Calculated properties

* PbTiBa2O6 [#38], +3% biaxial strain parallel to (001): DFT (PBE) calculated bandgap energy 0.2 eV
* InAl2N3 [#164]: DFT (PBE) (remark: without LO-TO splitting) ω_max(Γ) 683 cm^-1
* PtCr3AsP [#26]: DFT (PBE) cell parameter a 3.445 angstrom, lattice parameter b 7.949 angstrom, cell parameter along the c axis 6.289 angstrom
* H12CrN4Cl2I [#12]: DFT (PBEsol) electron band mass 1.87 m_0
* Ti3SnS8 [#81]: GFN1-xTB (tight binding) (remark: doubtful: it relaxed to a cell whose proportions differ from the given one's by over 8%) volume 21 Å3/atom
* SnGe6C [#6]: LAK electronic DOS in a window of about ±0.2 eV centered on the Fermi energy 0.154 states/eV per atom
* Ta2LuYO8 [#3]: DFT (PBEsol) bulk modulus 153 GPa
* Hf3SiO8 [Pmmm]: DFT (r2SCAN) calculated direct gap E_g,dir 2.076 eV
* Ti2CaBaO6 [#225], -2.4% biaxial strain parallel to (001): DFT (PBEsol) (remark: doubtful) direction-averaged hole mass m_h (harmonic mean) 1.101 m_0
* HfZrGeTiO8 [I-4]: DFT (PBEsol) heat of formation -3.0 eV/atom
* Zr2HfCo6Si6 [#12], +3% biaxial strain parallel to (100): DFT (PBE) distance from Co to its farthest first-shell neighbor 2.266 angstrom, perpendicular strain ε_⊥ along the (100) normal -2.412 %
* Ge3Sc2Se3Te3 [#12]: SevenNet-l3i5 (machine-learned potential) heat of formation -0.7 eV/atom
* Ti2SiO6 [#21]: SevenNet-0+D3(BJ) (machine-learned potential) heat of formation -2.9 eV/atom
* Ni6Pt5Mn [#123]: DFT-LDA electronic DOS in a window of about ±0.4 eV centered on the Fermi energy 1.575 states/eV per atom, spin polarisation in the vicinity of the Fermi level -21.19 %, highest spin moment of any atom 3.318 μ_B
* SnHfO3 [R-3], -3% biaxial strain in the (0001) plane: rev-vdW-DF2 calculated bandgap energy 2.1 eV
* Ni3CoSi8 [#12]: DFT (PBE) cell parameter a 12.69 angstrom, lattice parameter b 3.833 angstrom, cell parameter along the c axis 6.609 angstrom, ρ 4.828 g cm⁻³, mean nearest-neighbour distance 2.324 angstrom, lattice parameter β (conventional cell) 100.3 °
* VNa3O4 [#121]: DFT (PBEsol) volume 15 Å3/atom
* Zr2AgIn [P4mm]: DFT (PBE) electronic DOS in a window of about ±0.2 eV centered on the Fermi energy 0.831 states/eV per atom, ⟨v_F⟩ 3.487 10⁵ m/s
* Co3Rh [#25]: DFT (PBE) heat of formation 0.0 eV/atom
* TiPt3Si4 [Pm], -0.75% biaxial strain in the (001) plane: WC calculated bandgap energy 0.0 eV
* θ-TaN [P-6m2]: DFT (r2SCAN) (remark: without LO-TO splitting) ω_max(Γ) 541 cm^-1
* Ge3Si [#160], biaxially strained by -3% in the (10-10) plane, cell otherwise fixed: DFT (PBE) (remark: doubtful: the gap is so narrow that the bands may be inverted) electron band mass 0.09 m_0
* CoTiGe2Si2 [#160]: MACE-MPA-0 (machine-learned potential) (remark: without LO-TO splitting) ω_max(Γ) 385 cm^-1
* Sc2CrFeB4 [Pmmn]: DFT (PBE) cell parameter a 3.286 angstrom, lattice parameter b 9.720 angstrom, cell parameter along the c axis 5.691 angstrom
* Pt2CsSe3 [#166], lattice fixed to that of CsPt2S3: LAK electron band mass 0.37 m_0
* WZrS4 [#187], -1% biaxial strain parallel to (0001): DFT (r2SCAN) (remark: doubtful: the average over energy may be far from the value at the Fermi level itself, and can even change the other way) electronic DOS in a window of about ±0.2 eV centered on the Fermi energy 0.156 states/eV per atom
* ScRbPBr [#160]: DFT (PBE) volume 29 Å3/atom
* Ga2TeSe [#187], uniaxial strain ε = +1% along [11-20]: PBE+D3(BJ) E_strained − E_unstrained 0.544 meV/atom, applied uniaxial stress (σ > 0 for tension) 0.715 GPa
* Rh5MnSc2C2 [#127]: DFT (PBE) highest spin moment of any atom 3.700 μ_B
* NiCo2RuSi8 [#47]: DFT (PBEsol) electronic DOS in a window of about ±0.4 eV centered on the Fermi energy 0.350 states/eV per atom
* Ni2Pd2GeSi3 [#6], +1.5% biaxial strain parallel to (001): DFT (PBEsol) calculated bandgap energy 0.0 eV
* Ti2CuAl [P4/mmm]: EAM (force field) C44 45.17 GPa, polycrystalline Poisson's ratio ν (Hill average) 0.358, polycrystalline longitudinal elastic wave velocity v_l 4.973 km s⁻¹, transverse sound velocity v_t of the polycrystalline aggregate 2.342 km s⁻¹, θ_D from elastic constants 311.2 K